Q: What does r2SCAN give for P21/c Hf0.5Zr0.5O2 with 3.12% of the cations replaced by Sr, charge-balanced by O vacancies at 1.56% site concentration (stress-free, one quasi-random Zr16Hf15SrO63 cell) (remark: not checked against measurements)?
A: The energy above the polar orthorhombic phase (Pca2_1) is -41.7 meV per formula unit.

Q: What does HSE06 (partly with r2SCAN force constants) + T-matrix and Boltzmann transport give for Ca on the Zn site (Ca_{Zn}) in zinc monoxide (ZnO) (neutral, averaged over directions) (remark: the same calculation in r2SCAN missed its lab check)?
A: The lattice heat conductivity for 1 × 10¹⁷ defects per cubic centimetre at room temperature is 54.1 W/m·K, the lattice thermal conductivity at room temperature for a defect concentration of 1 × 10¹⁸ cm⁻³ is 54.0 W/m·K, the 300 K lattice thermal conductivity at a defect density of 1E19 cm-3 is 52.6 W/m·K, the 300 K lattice thermal conductivity at a defect density of 1E20 cm-3 is 44.2 W/m·K and the κ_lat(300 K) at a defect concentration of 1×10²¹ cm⁻³ is 23.6 W/m·K.

Q: What does PBE0-D3(BJ) give for the gas-phase reaction Ru(chd)(CO)3 → Ru(chd)(CO)2 + CO (chd: 1,3-cyclohexadiene) (remark: this method missed its lab check)?
A: The bond dissociation enthalpy (BDE) at 298 K is 177.6 kJ/mol and the reaction entropy ΔS_r (298 K, 1 bar) is 162 J/(mol K).

Task: estimate the transition-state theory on HSE06-D3(BJ)//r2SCAN+rVV10 result for (dimethylamino)trimethylsilane adsorbed on hydroxylated rutile SnO2(110), with 4.7 terminal OH and 4.7 bridging OH per nm² (1.29 nm² cell, gas at 10 Pa) (remark: not checked against measurements; a lower, reacted state exists; sensitive to the slab's thickness).
Answer: base-10 logarithm of the equilibrium fractional coverage of the intact adsorbate at 250 °C, without reactions -6.4